Computed values

Crystal, Symmetry, Case, Theory, Remark, Result
a Si dangling bond (backed by three Si) with added H near the interface of HfO2 on Si(001), -, "0.7 Å into the Si from interface 2, the lower (001) face of Si against HfO2", DFT-HSE06, one site in one model; a lower structure may be missing; this method missed its lab check, "ΔE_pass (molecular H2 reference, EF at Si midgap, negative if exothermic) -0.65 eV"
cubic Y2O3, Ia-3, "Y vacancy defect, charge +1, spin 1, on the Y site with 6 O at a mean 2.28 Å, about C1 symmetry, nucleus: O with 3 Y at 2.28 to 2.40 Å, with the most spin", DFT-HSE06, the state is in doubt, PAW-sphere p spin population of the atom 0.690 electrons
dissociation of MoO2I2* into MoO2I* and I* on Si-terminated hexagonal MoSi2(10-11), -, -, optB88-vdW//rev-vdW-DF2, the same calculation in rev-vdW-DF2 missed its lab check; it probably has a faster way to split, "Ea from the adsorbed reactant 0.04 eV; apparent activation barrier, referenced to the gas-phase reactant -3.56 eV"
isolated Li⁰–Ge⁰ atom pair, -, "lowest-energy electronic solution found, head-on encounter, energy as ECM", scalar-relativistic Hartree-Fock, not checked against measurements, apsis of the collision at 1000 eV 0.2718 Å; apsis of the collision at 3000 eV 0.1616 Å
Si_Ni at the Σ3 (111)[1-10] STGB in CsCl-type NiAl, -, Γ = 1/0.57 atoms/nm², RPBE, not checked against measurements, "Rice-Wang strengthening energy per solute atom (positive = strengthening, negative = embrittling), solute left at its as-cleaved site -0.74 eV"
Pt_ML/Ir(111) (pseudomorphic), -, -, r2SCAN+rVV10, the added element's arrangement is assumed, εd − EF of surface-layer Pt -2.83 eV
reaction Ti(N(CH3)2)4* → Ti(CH3NCH2)(N(CH3)2)3* + H* on Si-terminated C54-TiSi2(111), -, -, optB88-vdW//rev-vdW-DF2, "the same calculation in rev-vdW-DF2 missed its lab check; the barrier may be too low, as DFT didn't follow the whole path", "Ea from the adsorbed reactant 1.25 eV; apparent activation barrier, referenced to the gas-phase reactant -0.73 eV"
amorphous Si3N4 with areal densities of 4.3 × 10¹⁴ NH2/cm² and 4.3 × 10¹⁴ NH/cm², -, "Hf atom (bonded to 4 F, and to 2 N of the surface) of intact adsorbed HfF4, 0.86 nm⁻² coverage", r2SCAN+rVV10, "one small patch, and a learned potential made the glass; the surface is metastable, as it has a lower form", d_min(Hf–F) 1.91 Å; distance from Hf to its farthest bonded F neighbor 1.98 Å; shortest Hf–N_surf bond distance 2.37 Å; Hf-N bond length to surface (max) 2.45 Å; z coordinate relative to the highest non-hydrogen atom of the slab without adsorbate 0.9 Å